Computed values

At the r²SCAN level, the (100) surface of Ni [Fm-3m] (no spin) shows a surface energy σ of 2.61 J m⁻². In the lab, Ni (Fm-3m) shows a mean surface energy of 1.82 J/m².
According to r2SCAN, with faces that a learned potential relaxed and DFT didn't, LiCu₂O₂ [No. 62] has an energy of formation of a 5 nm nanocrystal based on surface slabs optimised with an ML potential instead of DFT of -1.039 eV/atom.
At the r2SCANh level, Be₈Ge₈As₃P₁₂N [No. 5] shows a theoretical electronic band gap of 1.47 eV.
At the r2SCAN+rVV10 level, Cu₃GaTe₄ [No. 121] shows a bulk modulus of 62 GPa.
According to HSE06, Mg₇PtV₈O₁₆ [No. 2] has a magnetic moment per atom of 0.00 μB per atom.
At the the study of doping limits (r2SCAN, against HSE06's band edges) level, Sc₃AlO₆ [No. 148] shows an n-type Fermi-level pinning position below the conduction band edge of 0.338 eV and a p-type dopability limit above the valence band edge of 0.93 eV.
At the PBEsol level, the (111) YRhO₃ surface [No. 62] (remark: may be polar) shows a surface energy σ of 1.85 J m⁻².
At the r²SCAN level, the (10-11) Ba₃Ti₃O₆(BO₃)₂ surface [No. 189] shows a surface energy σ of 0.93 J m⁻².